crystal; space group; system; theory; remark; result
4H-SiC; -; silver interstitial, total magnetic moment 1 μB for q = 0 and 0 μB for q = -1, metastable configuration at q = -1; DFT-HSE06; "one charge is never the lowest (negative U); such values missed their lab check"; "energy released on relaxing charge state 0 from the equilibrium geometry of charge state -1 to its own 0.48 eV; Huang–Rhys factor on the q = 0 potential energy surface, starting from the q = -1 structure 11; ħω_eff, charge state q = 0, along the 0/-1 configuration coordinate 37 meV; energy released on relaxing charge state -1 from the equilibrium geometry of charge state 0 to its own 0.44 eV; Huang–Rhys factor on the q = -1 potential energy surface, starting from the q = 0 structure 9.9; ħω_eff, charge state q = -1, along the 0/-1 configuration coordinate 38 meV"
beta-Si3N4; -; hydrogen interstitial, total magnetic moment 0 μB for q = +1 and 1 μB for q = 0, metastable configuration at q = 0; DFT-HSE06; "one charge is never the lowest (negative U); such values missed their lab check"; "energy released on relaxing charge state +1 from the equilibrium geometry of charge state 0 to its own 1.81 eV; Huang–Rhys factor on the q = +1 potential energy surface, starting from the q = 0 structure 29; ħω_eff, charge state q = +1, along the +1/0 configuration coordinate 58 meV; ħω_eff, charge state q = 0, along the +1/0 configuration coordinate 50 meV; luminescence band width at 0 K for capture of a hole by the defect with charge 0 0.86 eV"
monoclinic HfO2; -; substitutional arsenic on the hafnium site, spin magnetic moments of 1 and 0 μB in charge states 0 and -1, respectively; DFT-r2SCAN; "one charge is never the lowest (negative U); such values missed their lab check"; "energy released on relaxing charge state 0 from the equilibrium geometry of charge state -1 to its own 0.86 eV; Huang–Rhys factor on the q = 0 potential energy surface, starting from the q = -1 structure 19; ħω_eff, charge state q = 0, along the 0/-1 configuration coordinate 36 meV; energy released on relaxing charge state -1 from the equilibrium geometry of charge state 0 to its own 1.06 eV; Huang–Rhys factor on the q = -1 potential energy surface, starting from the q = 0 structure 24; ħω_eff, charge state q = -1, along the 0/-1 configuration coordinate 38 meV"
InGaZnO4; P2/m; substitutional nitrogen on the oxygen site paired with an oxygen vacancy defect, cation-ordered, O sites with 2 Ga + 2 Zn (mean 2.03 Å) and 3 In + 1 Zn (mean 2.12 Å) neighbours, moment 0 μB in charge state +3 and 1 μB in charge state +2; HISS; "one charge is never the lowest (negative U); a lower electronic state was found; the pair isn't bound at some charges; from an extrapolated curve; such values missed their lab check"; energy released on relaxing charge state +2 from the equilibrium geometry of charge state +3 to its own 6.25 eV
Si; -; substitutional germanium paired with the hydrogen interstitial, total magnetic moment 1 μB for q = 0 and 0 μB for q = -1, metastable configuration at q = 0; DFT-r2SCAN; "one charge is never the lowest (negative U); such values missed their lab check"; "energy released on relaxing charge state 0 from the equilibrium geometry of charge state -1 to its own 0.10 eV; Huang–Rhys factor on the q = 0 potential energy surface, starting from the q = -1 structure 5.5; ħω_eff, charge state q = 0, along the 0/-1 configuration coordinate 18 meV; energy released on relaxing charge state -1 from the equilibrium geometry of charge state 0 to its own 0.12 eV; Huang–Rhys factor on the q = -1 potential energy surface, starting from the q = 0 structure 6.3; ħω_eff, charge state q = -1, along the 0/-1 configuration coordinate 19 meV"
alpha-quartz SiO2; -; carbon interstitial, spin magnetic moments of 1 and 0 μB in charge states -1 and -2, respectively; DFT-HSE06; such values missed their lab check; "energy released on relaxing charge state -1 from the equilibrium geometry of charge state -2 to its own 1.36 eV; Huang–Rhys factor on the q = -1 potential energy surface, starting from the q = -2 structure 25; ħω_eff, charge state q = -1, along the -1/-2 configuration coordinate 47 meV; energy released on relaxing charge state -2 from the equilibrium geometry of charge state -1 to its own 1.39 eV; Huang–Rhys factor on the q = -2 potential energy surface, starting from the q = -1 structure 23; ħω_eff, charge state q = -2, along the -1/-2 configuration coordinate 51 meV"